Calculated properties

When a sodium substitutional on gallium (Na_{Ga}) in zinc indium gallium oxide (ZnInGaO4) (space group R3m, No. 160) (ordered approximant, net defect charge -2 e) is calculated with HSE06 (partly with r2SCAN force constants) + T-matrix (remark: not checked against measurements; the defect's scattering is probably a little low; a charged defect's resonance can depend on the cell's size; the real, disordered material conducts heat much less well), the f_res,min from the phonon scattering phase shifts, sharp or broad resonance is 2.4 THz.
We ran PBEsol on gallium antimonide (GaSb) (space group F-43m, No. 216) (constant negative pressure, P = −2 GPa) and found that its a-axis lattice constant is 6.200 Å. In the lab, GaSb (zincblende, F-43m) at ambient pressure shows a = 6.095 Å (77 K).
We ran ωB97M-V/SMD//B3LYP-D4 on the aqueous cleavage of the Si-Si bond of Si(OH)-Si at a corner of a ten-atom cage cut from silicon and capped with H, as on a (111) face (a cluster model of silicon) by HF with H3O⁺ (3 further explicit waters, etchant at 1 mol/L, its parts already together, an alternative to the lowest path found, associative path) (remark: this method missed its lab check) and found that its maximum Gibbs energy rise from the reactants or any minimum to a later transition state at 25 °C is 112.3 kJ mol⁻¹.
We ran r2SCAN with semicore states on the 108 O atoms in amorphous In-Ga-O with In:Ga = 1:2 (quenched structure 4, no defects) (remark: such values missed their lab check; a learned potential made the glass) and found that its mean absolute ¹⁷O NQCC (C_Q) over all O nuclei is 4.51 MHz, its site-averaged magnitude of the ¹⁷O NMR quadrupolar coupling C_Q (79 sites with 3 metal atoms in the first coordination shell) is 5.16 MHz and its site-averaged magnitude of the ¹⁷O NMR quadrupolar coupling C_Q (27 sites with 4 metal atoms in the first coordination shell) is 2.51 MHz.
We ran DD-PBE0 on HSE06 geometries on a beryllium substitutional on aluminum paired with a magnesium substitutional on aluminum (Be_{Al}–Mg_{Al}) in 2H-AlN (charge 0, spin 1, about C1 symmetry, nucleus: Al with 4 N at 1.87 to 1.92 Å, 3.79 Å from the atom with the most spin) and found that its ²⁷Al quadrupolar coupling constant is 5.48 MHz and its local spin population from Voronoi analysis is 0.001 electrons.
When a nitrogen substitutional on arsenic paired with the arsenic vacancy (N_{As}–V_{As}) in ZB GaAs (spin state with total moment 0 μB for defect charge +3 and 1 μB for defect charge +2) is calculated with DD-r2SCAN (remark: one charge is never the lowest (negative U)), the mass-weighted displacement ΔQ between charge states +3 and +2 is 4.89 amu^½ Å and the maximum displacement of any atom between the q = +3 and q = +2 geometries is 0.34 Å.
When the band of the bend of OH bonded to Si (mixed with the Si-O stretch of OH bonded to Si; motion of the slab's own bonds; the 3rd highest in wavenumber of 3 such; one mode per cell) at the reacting site after the step O-H* + Mo(NtBu)2(NMe2)2 → O-Mo(NtBu)2(NMe2)* + HNMe2 on α-cristobalite SiO2(101) surface with 4.9 single silanol groups per nm² (1.6 nm² per periodic cell) is calculated with PBEsol (remark: not checked against measurements; the product may have lower forms; rough, from few k-points), the per-cell infrared absorption intensity summed over x and y in the surface plane is 33 km/mol.
We ran harmonic transition-state theory on RPBE//rev-vdW-DF2 on the reaction MoO2Cl2* → MoO2Cl* + Cl* on Si-terminated tetragonal MoSi2(112) precovered with 4.8 Cl per nm² (1.24 nm² cell) (remark: the surface itself rearranges; the layer rearranges into a higher form than its reference, and a lower one may exist; no saddle, as the path falls straight to the products; may be too fast, as any rise to the separated fragments isn't counted) and found that its decadic logarithm of the reactive sticking coefficient at 300 °C in the absence of blocking by the layer is -9.2.